Computed values

We ran r²SCAN on rhombohedral CsRuP₂O₈ [R3̄] and found that its net magnetic moment is 0.00 μB/atom.
We ran r²SCAN on tetragonal AuLa₂Sr [P4mm] and found that its net magnetic moment is 0.34 μB/atom.
We ran r2SCAN+U+rVV10 on trigonal WNaKBr₆ [P3̄1c] and found that its net magnetic moment is 0.22 μB/atom.
When tetragonal Co₂ScB₂C [I4/mmm] is calculated with r²SCAN, the net magnetic moment is 0.00 μB/atom.